Calculated properties

crystal & case & functional & remark & result \\
\hline
a free-standing (101) film of 6 cation layers cut from tetragonal (P42/nmc) HfO2 & indexed on a 3.6 × 3.6 × 5.2 Å cell, with 2 H2O taken up on each face, doped with 2 Y for Hf and 1 O vacancy per 45 Å² cell, dopants in the second cation layer at the face with the lower vacuum level before doping & one-shot HSE06 on r2SCAN+rVV10 orbitals and geometries & not checked against measurements & doping reaction energy (reactant: bixbyite Y₂O₃, by-product: monoclinic HfO₂) -0.366 eV per Y \\
antipolar Pbca Hf₀.₅Zr₀.₅O₂ (001) slab in vacuum (6 cation layers) & indexed on a 10.0 × 5.2 × 5.1 Å cell, Hf and Zr in alternate planes, bare, 2 Y for Hf and 1 O vacancy per 53 Å² cell, dopants in the outermost cation layer & r2SCAN on r2SCAN+rVV10 geometries & not checked against measurements; includes a lasting rearrangement of the host & doping reaction energy (reactant: bixbyite Y₂O₃, by-product: monoclinic HfO₂) -0.336 eV per Y; Δ(E_vac,near − E_vac,far) on doping (faces near to and far from the dopants) -0.11 eV \\
unsupported (110) slab of rutile GeO₂ (space group P42/mnm) containing 6 cation layers & 2×1 in-plane supercell, bare slab, 2 Y replacing Ge plus 1 O vacancy in a 36 Å² cell, dopants in the topmost cation layer & one-shot HSE06 on r2SCAN+rVV10 orbitals and geometries & not checked against measurements & solution energy (taking up bixbyite Y2O3 and giving off rutile GeO2) -0.108 eV per Y \\
freestanding ZrO₂ membrane with (111) faces and 6 cation layers, derived from the monoclinic P21/c polymorph & Y-doped in the top cation layer, 2 Y on Zr sites and 1 oxygen vacancy per 49 Å², unpassivated & r2SCAN+rVV10 & not checked against measurements & doping reaction energy (reactant: bixbyite Y₂O₃, by-product: monoclinic ZrO₂) -0.212 eV per Y; Δ(E_vac,near − E_vac,far) on doping (faces near to and far from the dopants) -0.27 eV \\
P-3m1 hexagonal La₂O₃ (0001) film, free-standing, 6 cation layers & Y-doped, 1 Y for La per 53 Å² cell, dopants in the second cation plane, bare, 2 × 2 lateral supercell, indexing cell 3.9 × 3.9 × 6.1 Å & one-shot HSE06 on r2SCAN+rVV10 orbitals and geometries & not checked against measurements & solution energy (taking up bixbyite Y2O3 and giving off hexagonal La2O3) 0.321 eV per Y \\